Ac2Sn2O7 in Fd-3m by r2SCAN => volume 14.8 Å³/atom
Cd1 O8 P2 Sr2 in R-3m, #166 by r2SCAN => volume 12.3 Å³/atom
Ba3 O8 Ti2 in C2/m, #12 by r2SCAN+U+rVV10 => volume 14.4 Å³/atom
As1 In3 Se3 in Pmm2, #25 by r2SCAN+rVV10 => volume 29.2 Å³/atom
Sr2NiBON in P4/nmm by r2SCAN+rVV10 => volume 14.4 Å³/atom
Mo1 N8 Zr7 in Fm-3m, #225 by r2SCAN => volume 11.8 Å³/atom
Ga3Al11O18 in R32, no spin by r2SCAN+rVV10 => volume 11.6 Å³/atom
Ga1 Li1 S8 Se2 Zn8 in P21, #4 by r2SCAN => volume 20.2 Å³/atom